Simulation summary

Task: estimate the r²SCAN result for Tl2PdF6 (P-3m1).
Answer: net magnetic moment μ 0.0 Bohr magnetons per atom

Q: What does HSE give for BaIBr (Pnma, orthorhombic)?
A: The V/N is 38 Å³/atom.